Relaxed structures from a DFT study of an O vacancy near the interface of amorphous SiO2 on β-Ga2O3(010)

They can include metastable forms and reference structures, such as a clean host or a free molecule. Learned potentials proposed many of the starting structures, and made any amorphous part.

A periodic cell (Ga128O351Si80, charge +2), relaxed in HSE06:
559
Lattice="9.5114 11.2917 0 -14.9839 11.2917 0 0 0 24.9266" pbc="T T T"
O -1.525 14.39 0.136
O 1.227 3.041 0.393
O -3.493 5.137 0.355
Ga -2.45 6.733 0.444
O -5.053 14.039 0.445
O -6.242 16.429 0.355
O -2.294 2.74 0.508
Ga -5.509 5.115 0.521
O -4.647 10.501 0.529
Ga -8.262 16.402 0.534
Ga -5.209 18.028 0.463
O 7.624 10.492 0.559
Ga -2.53 15.827 0.572
Ga 0.207 4.561 0.691
Ga -10.846 12.157 0.66
Ga 1.382 12.225 0.667
O -7.641 7.024 0.774
O 4.595 7.044 0.809
O -3.833 8.074 0.766
O -8.227 9.604 0.793
O 3.986 9.609 0.819
O -8.868 12.65 0.825
O 3.387 12.65 0.827
O 2.561 15.447 0.803
O -9.746 15.496 0.796
O -6.59 19.357 0.779
O 1.136 6.11 0.914
O -1.606 17.374 0.899
O 0.569 8.802 0.99
Ga -6.663 10.409 0.983
Ga 5.566 10.384 0.994
Ga -14.357 11.163 1.041
Ga -2.134 11.228 0.997
O -12.749 11.95 0.978
O -0.502 11.971 1.03
O -2.232 20.064 0.968
Ga 2.891 6.422 1.246
Ga 0.155 17.691 1.204
O -1.496 6.815 2.036
O -4.248 18.104 2.045
Ga 0.405 7.468 2.209
Ga -9.326 9.534 2.201
Ga 2.892 9.556 2.232
O -2.239 9.807 2.184
Ga -13.165 13.293 2.199
O -3.466 15.432 2.174
Ga -2.322 18.722 2.197
O -4.971 21.04 2.196
O 0.033 1.154 2.321
O -0.702 4.136 2.275
O -5.314 5.922 2.277
O -10.426 10.962 2.307
O -2.72 12.479 2.311
Ga -10.531 15.134 2.319
Ga 1.742 15.134 2.319
O -8.069 17.195 2.294
Ga -2.49 3.417 2.419
Ga -6.589 7.229 2.385
Ga 5.656 7.22 2.416
O -5.909 8.949 2.37
O 6.332 8.943 2.389
O 1.793 10.974 2.37
Ga -7.913 12.845 2.413
Ga 4.355 12.842 2.409
O -11.25 13.441 2.365
O 1.051 13.435 2.384
O -7.165 14.529 2.397
O 5.111 14.524 2.418
Ga -5.247 14.71 2.384
O 3.138 5.138 2.534
O -9.804 7.714 2.486
O 2.423 7.722 2.536
Ga -3.98 9.084 2.47
O -6.655 11.5 2.514
O 5.618 11.495 2.511
Ga -0.846 13.083 2.466
O 0.452 16.443 2.51
Ga -6.729 20.367 2.485
Ga -4.999 4.616 3.739
O -2.998 4.838 3.742
Ga -2.353 6.581 3.689
Ga -1.106 9.973 3.7
Ga -2.467 15.605 3.736
O -5.748 16.123 3.743
Ga -5.105 17.862 3.697
Ga -3.816 21.174 3.691
Ga -0.982 0.892 3.789
O -2.212 2.243 3.841
O 1.505 2.939 3.819
O -0.01 8.517 3.782
O -8.324 9.661 3.836
O 3.958 9.652 3.842
O -12.661 11.603 3.832
Ga -10.707 11.955 3.826
Ga -3.747 12.21 3.776
O -4.966 13.57 3.825
O -1.208 14.282 3.844
Ga -7.757 15.879 3.767
O -1.856 17.347 3.84
O -2.684 19.771 3.779
Ga 0.302 4.321 3.855
O 0.848 6.08 3.887
O -7.501 6.947 3.928
O 4.713 6.938 3.943
O -3.614 7.914 3.859
Ga -6.499 10.227 3.933
Ga 5.776 10.228 3.94
O -4.43 10.465 3.857
O 7.842 10.454 3.882
O -0.461 11.712 3.9
Ga 1.565 11.995 3.887
O -8.923 12.642 3.929
O 3.382 12.63 3.934
O -9.592 15.3 3.91
O 2.699 15.317 3.909
O -6.373 19.188 3.859
Ga 2.853 6.354 4.024
Ga 0.148 17.641 3.999
Ga -13.17 12.817 5.142
Ga -2.543 3.373 5.349
O -1.473 6.694 5.342
Ga 0.369 7.445 5.346
Ga -3.928 9.197 5.346
O -2.069 9.734 5.294
O -2.785 12.402 5.343
Ga -0.954 13.029 5.343
O -7.246 14.499 5.349
Ga -5.277 14.752 5.343
O -3.442 15.355 5.282
O -4.197 18.034 5.295
Ga -2.36 18.629 5.343
O -4.792 21.036 5.289
O -0.009 1.172 5.378
O -0.703 3.999 5.356
O -5.173 5.727 5.367
Ga -6.444 7.07 5.43
Ga 5.769 7.066 5.447
O -9.894 7.645 5.409
O 2.346 7.658 5.428
O -5.922 8.874 5.358
O 6.351 8.85 5.384
Ga -9.305 9.424 5.358
Ga 2.985 9.418 5.364
O -10.525 10.807 5.421
O 1.744 10.766 5.407
O -6.692 11.375 5.445
Ga 4.386 12.739 5.45
Ga -7.886 12.762 5.44
O -11.353 13.341 5.442
O 1.027 13.296 5.383
O 5.032 14.488 5.396
Ga -10.616 15.075 5.426
Ga 1.656 15.056 5.417
O 0.426 16.424 5.449
O -7.983 17.008 5.352
Ga -6.631 20.395 5.378
O 3.093 5.113 5.471
O 5.597 11.365 5.458
O -2.293 2.148 6.83
O -2.863 4.723 6.796
Ga -2.693 6.584 6.76
O -3.78 7.977 6.813
Ga -1.088 9.935 6.842
O -5.028 13.513 6.807
O -1.197 14.191 6.829
Ga -2.425 15.544 6.796
O -5.772 16.026 6.812
Ga -5.205 17.791 6.824
O -6.39 19.194 6.834
Ga -3.806 21.141 6.839
Ga -1.019 0.853 6.887
Ga -5.048 4.452 6.855
Ga -0.557 4.933 6.908
O 0.828 6.104 6.886
O 0.113 8.566 6.893
O -8.32 9.569 6.913
O 3.962 9.566 6.921
Ga -6.472 10.149 6.906
Ga 5.812 10.131 6.915
O -4.442 10.446 6.868
O 7.853 10.406 6.882
O -12.767 11.691 6.894
O -0.447 11.683 6.896
Ga 1.525 11.916 6.932
Ga -3.791 12.187 6.858
O -8.922 12.521 6.943
O 3.342 12.503 6.94
Ga -7.777 15.787 6.86
O -1.838 17.296 6.883
O -2.61 19.776 6.898
Ga 2.895 6.269 6.983
O -7.439 6.855 6.954
O 4.758 6.854 6.964
Ga -10.732 11.966 6.963
O -9.634 15.216 6.975
O 2.635 15.21 6.975
Ga 0.197 17.574 6.969
O -1.476 6.501 8.215
O -0.621 3.791 8.296
O -5.078 5.688 8.334
Ga -3.944 9.148 8.345
Ga -0.959 12.995 8.289
O -7.265 14.375 8.328
O 5.02 14.367 8.309
Ga -5.254 14.628 8.315
O -3.417 15.251 8.305
Ga -6.658 20.359 8.341
O 0.003 0.986 8.415
Ga -2.509 3.215 8.37
Ga 0.373 7.337 8.396
O -9.898 7.579 8.415
O 2.332 7.602 8.414
O -5.932 8.828 8.401
O 6.323 8.81 8.397
Ga -9.317 9.349 8.447
O -2.078 9.631 8.364
O -6.716 11.335 8.423
O 5.564 11.328 8.429
O -2.755 12.283 8.378
O -11.307 13.29 8.385
O -7.905 16.97 8.384
O -4.234 17.93 8.388
Ga -2.376 18.504 8.418
O -4.795 20.934 8.386
O 3.096 5.058 8.454
Ga -6.394 6.998 8.487
Ga 5.801 6.997 8.502
Ga 2.959 9.364 8.454
O -10.535 10.742 8.536
O 1.728 10.732 8.493
Ga -7.965 12.67 8.502
Ga 4.301 12.653 8.491
O 1.019 13.275 8.479
O 0.422 16.367 8.451
Ga -13.117 12.633 8.556
Ga -10.579 15.049 8.603
Ga 1.705 15.057 8.61
O -2.877 4.542 9.717
O -3.666 7.803 9.713
O -5.679 15.851 9.738
O 1.461 2.671 9.841
Ga 0.347 4.12 9.809
Ga -2.478 6.375 9.824
O -4.443 10.373 9.845
O -4.896 13.395 9.826
O -1.307 14.039 9.815
Ga -2.46 15.454 9.837
O -6.453 19.088 9.758
O -2.159 2.044 9.862
Ga -4.839 4.367 9.863
O 0.866 5.866 9.896
Ga -1.124 9.706 9.942
Ga -6.459 10.144 9.858
Ga 5.782 10.13 9.866
O 7.818 10.335 9.868
Ga -3.718 12.047 9.936
Ga -7.641 15.648 9.868
O -1.828 17.166 9.917
Ga -5.28 17.658 9.884
Ga 2.859 6.265 9.972
O -7.436 6.863 9.976
O 4.75 6.86 9.983
O -0.211 8.146 9.989
O -8.316 9.597 9.968
O 3.933 9.59 9.983
O -12.71 11.398 10.009
O -0.473 11.457 9.975
Ga 1.459 11.961 9.994
Ga 8.535 11.997 9.972
O -8.977 12.481 10.047
O 3.282 12.493 10.016
O 2.83 15.418 10.031
Ga 0.173 17.553 9.959
O -2.787 19.478 10.015
Ga -3.86 20.903 9.963
O -9.488 15.387 10.056
Ga -10.71 11.76 10.21
O -7.124 14.39 11.219
O 5.158 14.375 11.198
Ga -2.487 3.183 11.317
O 3.467 5.022 11.326
Ga -6.914 5.716 11.341
O -4.968 5.707 11.348
O -9.85 7.522 11.315
O 2.326 7.549 11.284
Ga -4.107 8.714 11.28
Ga -0.976 12.91 11.268
Ga -5.255 14.489 11.301
O 0.78 16.31 11.306
Ga -6.881 20.007 11.304
O -0.6 3.769 11.405
O -2.377 9.595 11.38
Ga -13.23 12.923 11.378
O -11.389 13.111 11.443
O 0.859 13.149 11.41
O -3.385 15.108 11.421
Ga -9.702 17.031 11.361
O -7.774 16.999 11.378
O -5.094 20.837 11.41
O 6.294 9.143 11.49
O -5.919 9.155 11.491
O -6.822 11.4 11.484
O 5.418 11.399 11.486
O 0.062 0.78 11.618
O -2.349 6.154 11.632
Ga 0.541 7.121 11.636
Ga -9.131 9.145 11.572
Ga 3.052 9.183 11.585
O -2.689 12.113 11.593
Ga -7.969 12.85 11.582
Ga 4.267 12.849 11.561
Ga -2.133 18.411 11.631
O -5.157 17.432 11.691
O -10.608 10.386 11.757
O 1.597 10.353 11.804
Ga -11.495 14.78 12.203
Ga 0.709 14.788 12.204
Si -3.778 6.215 12.434
Si -2.272 10.769 12.497
O -1.098 14.439 12.539
Si -6.592 17.508 12.474
Si -4.99 22.016 12.517
O 1.669 3.147 12.582
Si -6.666 10.162 12.572
Si 5.557 10.157 12.573
O -0.1 8.488 12.659
O -2.751 19.798 12.662
Si 0.306 4.109 12.776
O 0.591 5.656 12.756
O -4.075 7.736 12.801
O -12.946 11.055 12.844
Si -2.44 15.408 12.773
O -2.138 16.956 12.759
O -6.869 19.038 12.832
O -2.413 2.297 12.896
O -0.723 11.058 12.854
O -5.174 13.618 12.897
O -8.075 9.541 12.968
O 4.152 9.54 12.971
Si -11.689 9.946 12.963
Si 0.513 9.921 12.966
O -9.06 12.846 12.995
O 3.185 12.857 12.976
O -7.131 6.236 13.092
O 5.05 6.258 13.112
O -3.673 5.254 13.718
O -3.215 10.437 13.715
O -10.355 15.047 13.729
O 1.863 15.041 13.724
O -5.919 21.7 13.745
O -5.805 10.645 13.816
O 6.463 10.629 13.794
O -6.515 16.56 13.767
O -0.381 3.452 14.071
O -3.121 14.754 14.071
Si -9.236 13.827 14.218
Si 3.013 13.843 14.193
Si -1.714 2.549 14.31
Si -4.461 13.862 14.305
Si -10.429 16.693 14.341
Si 1.828 16.689 14.31
O 1.017 9.934 14.497
O -11.164 9.99 14.48
O 4.357 14.601 14.549
O -7.892 14.552 14.629
Si -4.461 10.883 14.67
Si 7.792 10.861 14.67
O 3.008 5.503 14.827
O 0.281 16.85 14.777
O -1.437 1.113 15.017
Si -3.932 4.271 14.969
O -4.19 12.426 15.018
Si -6.692 15.558 15.013
O -2.647 3.388 15.312
O -5.375 14.712 15.318
O -9.919 13.089 15.448
O 2.377 13.103 15.447
O -6.709 5.458 15.561
O 1.272 7.455 15.593
O -9.426 16.791 15.57
O -1.437 18.798 15.569
Si -10.997 9.118 15.843
Si 1.216 9.073 15.851
O -4.567 9.947 15.958
O 7.666 9.936 15.962
Si -0.4 17.629 16.046
Si 2.313 6.296 16.082
O -4.284 5.039 16.33
O -5.204 7.435 16.417
O -7.031 16.316 16.383
O 5.142 9.201 16.503
O 2.625 9.526 16.487
O -9.596 9.565 16.495
O -7.903 18.733 16.53
Si -5.601 5.906 16.649
O -7.079 9.258 16.561
O -8.655 7.117 16.718
O 3.567 7.08 16.747
Si -8.334 17.204 16.693
Si -5.518 8.956 16.804
Si 6.7 8.97 16.821
O -12.128 9.482 16.939
O 0.102 9.441 16.961
Si -10.343 13.289 16.981
Si 1.926 13.294 16.974
O 1.619 5.239 17.121
Si 3.788 8.638 17.15
O -11.866 12.774 17.069
O 0.408 12.763 17.056
O -1.093 16.563 17.074
Si -8.441 8.666 17.161
O -10.254 14.849 17.411
O 1.997 14.854 17.403
O -9.388 12.455 17.979
O 2.887 12.472 17.978
O -6.109 5.59 18.154
O -8.865 16.877 18.186
O 0.827 1.881 18.33
O -1.904 13.141 18.303
O -1.694 2.157 18.424
O -5.305 9.119 18.373
O 6.829 9.262 18.382
O -4.431 13.375 18.378
Si -12.287 9.663 18.548
O -3.425 10.922 18.493
O 8.79 10.981 18.529
Si -12.641 12.672 18.48
Si -0.379 12.668 18.462
O -6.981 13.256 18.524
Si -0.033 9.654 18.564
O 5.274 13.32 18.55
Si -1.625 16.747 18.621
Si 1.115 5.445 18.674
Si -9.687 15.606 18.745
Si 2.56 15.627 18.727
O -3.233 16.648 18.725
O -0.491 5.37 18.812
O -8.551 8.637 18.778
O 3.704 8.638 18.77
Si -3.219 12.471 18.924
O -1.128 18.238 18.94
Si -0.493 1.234 18.959
O 1.637 6.93 18.975
O -1.192 8.646 19.028
O -12.717 11.151 18.954
O -0.442 11.152 18.954
O -3.933 19.937 18.992
Si -8.441 13.008 19.173
Si 3.811 13.04 19.182
Si -5.689 13.926 19.218
Si -2.956 2.683 19.275
O -5.553 15.529 19.316
O -2.81 4.28 19.434
O -10.939 9.423 19.403
O 1.319 9.413 19.413
Si -4.396 9.954 19.375
Si 7.818 9.995 19.387
O -11.852 13.592 19.54
O 0.394 13.611 19.512
Si -9.895 8.208 19.586
Si 2.372 8.208 19.597
O -8.87 14.513 19.61
O 3.36 14.539 19.617
O -10.858 16.067 19.745
O 1.378 16.097 19.711
O 1.64 4.412 19.814
O -1.104 15.717 19.764
Si -4.396 16.524 19.844
Si -1.633 5.259 19.952
O -5.125 17.921 20.101
O -2.346 6.658 20.231
O -3.553 8.915 20.244
Si -4.885 19.493 20.199
O -6.325 20.169 20.152
Si 3.018 3.724 20.313
Si -2.112 8.236 20.269
Si 0.274 15.037 20.279
O -5.306 10.823 20.38
O -8.529 11.991 20.413
O 3.73 12.018 20.418
O 6.978 10.828 20.477
O -0.546 1.219 20.597
O -3.287 12.446 20.56
O -5.682 13.394 20.748
O 6.546 13.397 20.788
O -9.594 7.832 21.11
O 2.68 7.85 21.125
Si -4.777 12.132 21.198
Si 7.488 12.168 21.248
O -3.717 16.114 21.274
O -0.923 4.84 21.372
O -1.418 8.717 21.646
O -4.227 19.936 21.607
Si -9.223 11.662 21.841
Si 3.026 11.688 21.84
O -10.738 12.212 21.848
O 1.514 12.238 21.835
O 0.484 14.701 21.849
O -11.752 14.676 21.882
O -9.019 10.097 22.17
O 3.235 10.124 22.173
Si -9.385 8.569 22.523
Si 2.863 8.6 22.534
O -4.889 11.883 22.74
Si -3.876 15.509 22.744
Si -1.075 4.243 22.844
O 7.422 11.969 22.796
Si -11.516 13.298 22.786
Si 0.703 13.318 22.757
O -2.996 14.162 22.857
O -5.46 15.14 22.944
O -0.106 2.967 23.02
O -2.642 3.808 22.999
O -8.428 12.501 22.967
O 3.823 12.517 22.973
O -0.817 12.75 22.969
O -13.03 12.75 23.073
Si -4.642 20.014 23.146
O -8.162 7.724 23.225
Si -1.874 8.761 23.175
O 4.071 7.751 23.259
O -10.718 8.405 23.427
O 1.517 8.459 23.423
O -3.415 9.34 23.373
O -6.175 20.617 23.37
O -1.912 7.289 23.785
Si -1.969 13.403 23.848
O -4.687 18.561 23.793
O -3.599 20.973 23.924
Si 0.83 2.089 23.993
O -5.872 6.249 24.034
O -0.863 9.718 23.996
O -3.58 16.319 24.116
O -8.619 17.568 24.062
O -0.853 5.048 24.243
Si -6.944 7.418 24.205
Si 5.287 7.437 24.238
O -10.864 13.498 24.22
O 1.338 13.523 24.198
O -6.008 8.787 24.27
O 6.218 8.815 24.313
Si -11.546 9.409 24.442
O -10.705 10.745 24.442
Si -7.965 12.882 24.418
Si 4.298 12.87 24.424
O 4.795 14.438 24.402
O -7.494 14.46 24.395
Si -5.979 15.038 24.441
Si -3.212 3.729 24.48
Si 0.719 9.457 24.468
O 1.55 10.797 24.468
O -2.88 12.174 24.513
Ga 7.487 12.25 24.536
Ga -4.775 12.262 24.464
O -0.124 0.875 24.583
Si -4.444 9.107 24.564
Si -7.186 20.396 24.579
O -6.639 11.976 24.785
O 5.617 11.95 24.792
